First-principles data

TASK gives interstitial C near the interface of SiO2 on the polar faces of 4H-SiC (0.9 Å into the amorphous SiO2 from interface 1, the Si face, (0001), of 4H-SiC against SiO2, bonded to 1 C + 1 O + 1 Si at charge +2, bonded to 1 C + 2 Si at charge -2) (remark: one site in one model; shallow levels aren't counted; the defect moves or rebonds away from this site) a stable charge with the Fermi level at the VBM of 4H-SiC of 1 e and a stable charge with the Fermi level at the CBM of 4H-SiC of -1 e.